DFT results

Q: What does HSE06 hybrid DFT give for sulfur replacing oxygen in monoclinic gallia (O site, CN = 3 (Ga), d_avg = 1.91 Å, M = 1 μB (q = +3), 0 μB (q = +2)) (remark: one charge is never the lowest (negative U); such barriers missed their lab check, and real ones can be far lower)?
A: The classical electron capture barrier at charge +3 from the configuration coordinate diagram is 1.20 eV and the Marcus electron-capture barrier, q = +3 is 1.41 eV.

Q: What does rev-vdW-DF2 give for the reaction SiCl3N(C(CH3)(NCH3))(CH3)* → Me-amd* + SiCl3* on Ni/Si-terminated NiSi(010) (axes b < a < c) (Me-amd: N,N'-dimethylacetamidinate) (remark: this method missed its lab check; a lower, chelated state may have been missed; the saddle is mainly another motion than the bond's breaking)?
A: The intrinsic activation energy of the surface step, from the adsorbed reactant is 1.09 eV.

Task: estimate the r2SCAN meta-GGA result for the recoil ejection of Pt from the surface of pristine Pt(111) (recoil at 25° to the outward surface normal, random open azimuth, outermost Pt with 9 Pt-Pt bonds to the surface, 0.80 nm² periodic cell, 0 K).
Answer: mean Pt-Pt anchoring bond length, pre-kick 2.78 angstrom, q_Bader of the kicked Pt (before the kick) -0.05 e and mean Bader charge on the bonded Pt neighbors before the kick -0.02 e

Task: estimate the HSE06 hybrid DFT result for a missing aluminum atom in rhombohedral lanthanum aluminum oxide in No. 167 (spin-polarized, total moment 3 μB at charge state +2 and 2 μB at charge state +1) (remark: the same atoms are lower as another defect; the spin is unsure; such energies were too low in their lab check).
Answer: vertical transition energy for radiative electron capture, initial charge state +2 3.41 eV and vertical optical ionization energy, hole to the valence band, initial charge state +2 2.05 eV